Computed values

compound & case & functional & remark & magnitude of the negative IR difference peak per cell, as the intensity of one line of equal height [km/mol] \\
\hline
pristine Mo(110) & loss peak (mostly the Si-H stretch of SiH bonded to three Mo) in the infrared difference spectrum (after less before, reacting groups only, field normal to the surface, 20 cm-1 line width) of the step Cl* + SiH3* → SiH3Cl (earlier: SiH3Cl dissociates at its bond to Cl), 1.1 nm² cell & r²SCAN+rVV10 & not checked against measurements; the product may have lower forms & 32 \\
α-cristobalite SiO2(101) with 4.9 single silanols per nm² & loss peak (mostly the O-H stretch of hydrogen-bonded OH bonded to Si) in the infrared difference spectrum (after less before, reacting groups only, field normal to the surface, 20 cm-1 line width) of the step O-Hf(C5H5)(OH)2* + H2O → O-Hf(OH)3* + CpH (earlier: HfCp(NMe2)3 binds at O-H and loses NMe2 as HNMe2, then H2O replaces the grafted group's NMe2 with OH, releasing HNMe2 (twice)), 1.6 nm² cell & r²SCAN+rVV10 & not checked against measurements; the product may have lower forms & 240 \\
β-Si$_{3}$N$_{4}$(0001) with 6.0 NH$_{2}$/nm² and 6.0 NH/nm² & loss peak (mostly the bend of NH bonded to two Si) in the infrared difference spectrum (after less before, reacting groups only, field normal to the surface, 20 cm-1 line width) of the step N-H* + HfI4 → N-HfI3* + HI, 1.5 nm² cell & r²SCAN+rVV10 & not checked against measurements; the product may have lower forms & 41 \\
OH-terminated amorphous InGaZnO$_{4}$ (6.9 OH nm⁻²) & loss peak (mostly the O-H stretch of OH bonded to Ga and In; the lower in wavenumber of 2 such) in the infrared difference spectrum (after less before, reacting groups only, field normal to the surface, 20 cm-1 line width) of the step O-H* + O-AlCl2* → (O)2AlCl* + HCl (earlier: AlCl3 monomer binds at O-H and loses Cl as HCl), 1.2 nm² cell & r²SCAN+rVV10 & not checked against measurements; one small patch, and a learned potential made the glass; other bonds also changed, which the equation doesn't show; the product may have lower forms & 14 \\